Measurements on NaCl (Fm-3m) find an electronic permittivity of 2.32 and a refractive index of 1.544 (halite, cubic, at 589 nm). NaCl was studied in DFT (LDA), where its average high-frequency dielectric constant equals 2.674, its directionally averaged long-wavelength refractive index equals 1.635 and its ne − no equals 0.000.